Calculated properties

Within r2SCAN, the (114) surface of ZrNi2Al5 [I4/mmm] (no spin) is found to have a surface energy γ of 1.76 J m-2.